PBEsol predicts that NaFeO6Br [P312] (remark: doubtful: two programs disagree under PBEsol) has a wavenumber of the lowest-lying optical phonon at the Brillouin zone centre (negative if imaginary) of 89.34 cm⁻¹.
PBEsol predicts that the Ti-Ir-Zn-Al compound TiIrZnAl [F-43m, No. 216] has a wavenumber of the lowest-lying optical phonon at the Brillouin zone centre (negative if imaginary) of 123.6 cm⁻¹, an average lattice thermal conductivity at 300 K of 7.359 W/(m·K) and an average κ_L at 300 K (isotopically pure) of 7.522 W/(m·K).
PET-MAD-S 1.6 (machine-learned potential) predicts that Cs4AuHCl2 [P2/m, No. 10] has a wavenumber of the lowest-lying optical phonon at the Brillouin zone centre (negative if imaginary) of 25.41 cm⁻¹.
PET-MAD-S 1.6 (machine-learned potential) predicts that molybdenum zirconium nitride (MoZr2N) [Immm, No. 71] has a wavenumber of the lowest-lying optical phonon at the Brillouin zone centre (negative if imaginary) of 139.2 cm⁻¹.
PBEsol predicts that magnesium vanadium oxide (Mg2V2O7) [C2/m, No. 12] (-1.5% biaxial strain in the (100) plane) has a wavenumber of the lowest-lying optical phonon at the Brillouin zone centre (negative if imaginary) of 45.58 cm⁻¹, an orientationally averaged electronic relative permittivity ε_r,∞ of 4.391 and a directionally averaged long-wavelength refractive index of 2.095.
r2SCAN predicts that Rb2Li2Cd2Se3S [C2, No. 5] has a wavenumber of the lowest-lying optical phonon at the Brillouin zone centre (negative if imaginary) of 48.27 cm⁻¹, an orientationally averaged electronic relative permittivity ε_r,∞ of 4.469 and a directionally averaged long-wavelength refractive index of 2.114.
PBEsol gives ordered Ge0.5Si0.5O2 [Cc, No. 9] a wavenumber of the lowest-lying optical phonon at the Brillouin zone centre (negative if imaginary) of 30.54 cm⁻¹, an orientationally averaged electronic relative permittivity ε_r,∞ of 2.487 and a directionally averaged long-wavelength refractive index of 1.577.
MACE-MPA-0 (machine-learned potential) predicts that scandium gallium aluminum nitride (ScGaAlN3) [Imm2, No. 44] has a wavenumber of the lowest-lying optical phonon at the Brillouin zone centre (negative if imaginary) of 37.93 cm⁻¹.